Computed values

| Compound | Case | Functional | Remark | Result |
|---|---|---|---|---|
| clean TiN (100) facet | reaction RuO4 → RuO3* + O* at a full inhibitor layer of 1-hexyne (bound by BuCCH → C6H9* + ½ H2; 5.6 per nm²), 1.78 nm² cell, gas at 10 Pa | transition-state theory on r2SCAN+rVV10 | not checked against measurements; a surface atom is drawn up, over an unknown barrier; from a constrained structure, not a true saddle; its electronic state is in doubt; other bonds change too; the adsorbed precursor is ionized, so this holds only at about one per cell; the inhibitors move aside, over an unknown barrier; the top may be a constrained point on the way into the layer; the top of the way in, as none of the reaction's own was located; with estimated vibrations | log10 of the net turnover frequency in s⁻¹ at 150 °C, neglecting competing reactions 4.3; log10 of the net turnover frequency in s⁻¹ at 250 °C, neglecting competing reactions 4.2; log10 of the net turnover frequency in s⁻¹ at 350 °C, neglecting competing reactions 4.1 |
| amorphous HfO2 with 6.7 OH per nm² | reaction O-H* + SiMe2(C2H4CF3)(NMe2) → O-SiMe2(C2H4CF3)* + HNMe2 (SiMe2(C2H4CF3)(NMe2) = (dimethylamino)dimethyl(3,3,3-trifluoropropyl)silane), 1.19 nm² cell | r2SCAN+rVV10 | not checked against measurements; one patch of a glass that a learned potential made | ΔE_r for non-interacting reactants going to non-interacting products -1.41 eV |
| a-SiO2 (4.1 OH/nm²) | reaction O-[C3H9Si]* + Mo(MeCp)(CO)2(NO) → O-Mo(CO)2(NO)* + [C3H9Si]MeCp (Mo(MeCp)(CO)2(NO) = dicarbonyl(methylcyclopentadienyl)(nitrosyl)molybdenum) at a full inhibitor layer of (dimethylamino)trimethylsilane (bound by SiMe3(NMe2) + H* → SiC3H9* + C2H7N; 2.8 per nm²), less one molecule per cell,, 1.45 nm² cell | optB88-vdW//r2SCAN+rVV10 | not checked against measurements; one patch of a glass that a learned potential made; the slab has a lower form | final-state energy with products adsorbed, relative to reactants at infinite separation 2.18 eV; ΔE_r for non-interacting reactants going to non-interacting products 2.55 eV |
| F/NH-terminated amorphous Si3N4 (4.3 F nm⁻², 4.3 NH nm⁻²) | reaction N-H* + Ru(dmbd)(CO)3 → N-Ru(CO)3(dmbd·H)* (Ru(dmbd)(CO)3 = tricarbonyl(2,3-dimethylbutadiene)ruthenium), 1.16 nm² cell | r2SCAN+rVV10 | this method missed its lab check on barriers; its edge-sharing tetrahedra may be unusually reactive; one patch of a glass that a learned potential made; the slab has a lower form | surface reaction barrier starting from the adsorbed state 1.89 eV; TS energy relative to separated reactants 1.09 eV |
| hydroxylated wz-ZnO(0001) slab with a bridging OH surface density of 5.6 nm⁻² | reaction Hf(NEtMe)4 → Hf(NEtMe)3* + NEtMe* (with further changes of bonds; Hf(NEtMe)4 = tetrakis(ethylmethylamido)hafnium), 1.08 nm² cell | HSE06-D3(BJ)//r2SCAN+rVV10 | r2SCAN+rVV10 missed its lab check on barriers; crowded by its periodic images; includes a rearrangement of the surface; the polar slab has an unscreened field | surface reaction barrier starting from the adsorbed state 0.63 eV |
| bare ruthenium(0001) | reaction Ru(tmm)(CO)3 → Ru(tmm)(CO)3* (between the inhibitors; Ru(tmm)(CO)3 = tricarbonyl(trimethylenemethane)ruthenium) at a full inhibitor layer of butylamine (bound by BuNH2 → C4H10N* + ½ H2; 2.5 per nm²), 1.57 nm² cell | rev-vdW-DF2//r2SCAN+rVV10 | not checked against measurements; the inhibitors move aside, over an unknown barrier | final-state energy with products adsorbed, relative to reactants at infinite separation -2.47 eV |
| bare copper(111) | reaction HfCp2Me2 → HfC11H13* + CH3* (HfCp2Me2 = bis(cyclopentadienyl)dimethylhafnium) at a full inhibitor layer of 3-hexyne (bound by hexyne → C6H9* + ½ H2; 2.7 per nm²), 1.48 nm² cell | optB88-vdW//r2SCAN+rVV10 | not checked against measurements; a surface atom is drawn up, over an unknown barrier | final-state energy with products adsorbed, relative to reactants at infinite separation 2.15 eV |
| amorphous MoO3 with 4.1 × 10¹⁴ OH/cm² (model of Mo native oxide) | reaction Ru(tmm)(CO)3 → Ru(tmm)(CO)2* + CO (Ru(tmm)(CO)3 = tricarbonyl(trimethylenemethane)ruthenium) at a full inhibitor layer of butanethiol (bound by BuSH + OH* → C4H9S* + H2O; 4.1 per nm²), 1.46 nm² cell | optB88-vdW//r2SCAN+rVV10 | not checked against measurements; one patch of a glass that a learned potential made | final-state energy with products adsorbed, relative to reactants at infinite separation 0.86 eV |
| bare molybdenum(110) | Mo(CO)6 adsorbed on a full inhibitor layer of benzenethiol (bound by PhSH → C6H5S* + ½ H2; 2.0 per nm²), less one molecule per cell,, 1.54 nm² cell | optB88-vdW//r2SCAN+rVV10 | not checked against measurements; the adsorbed molecule has taken so much charge that it has all but reacted | adsorption energy of the intact molecule, negative when bound -4.52 eV |
| wurtzite CoO(0001) with 5.7 bridging OH per nm² (a model of cobalt's native oxide) | bis(ethylcyclopentadienyl)ruthenium adsorbed on a full inhibitor layer of (dimethylamino)trimethylsilane (bound by SiMe3(NMe2) + H* → SiC3H9* + C2H7N; 2.8 per nm²), less one molecule per cell,, 1.40 nm² cell | transition-state theory on HSE06-D3(BJ)//r2SCAN+rVV10 | not checked against measurements; with estimated vibrations | k_B T² d ln k_des/dT for molecular desorption at 250 °C 0.95 eV; decadic logarithm of the molecular desorption rate constant in s⁻¹ at 150 °C 6.9; decadic logarithm of the molecular desorption rate constant in s⁻¹ at 250 °C 9.1; decadic logarithm of the molecular desorption rate constant in s⁻¹ at 350 °C 10.6 |
| bare W(110) | reaction [C6H6N]* + MoCp2H2 → H* + [C6H6N]MoH(C5H5)2* (MoCp2H2 = bis(cyclopentadienyl)dihydridomolybdenum) at a full inhibitor layer of aniline (bound by aniline → C6H6N* + ½ H2; 2.7 per nm²), 1.48 nm² cell | optB88-vdW//r2SCAN+rVV10 | not checked against measurements; from a constrained structure, not a true saddle; the true top may be higher | TS energy relative to separated reactants 0.73 eV; surface reaction barrier starting from the adsorbed state 1.73 eV |
| amorphous Al2O3 with 7.2 OH per nm² | bis(acetylacetonato)dioxomolybdenum adsorbed on a full inhibitor layer of (dimethylamino)trimethylsilane (bound by SiMe3(NMe2) + H* → SiC3H9* + C2H7N; 2.7 per nm²), less one molecule per cell,, 1.11 nm² cell | rev-vdW-DF2//r2SCAN+rVV10 | not checked against measurements; crowded by its periodic images; one patch of a glass that a learned potential made; the slab has a lower form | adsorption energy of the intact molecule, negative when bound -1.32 eV |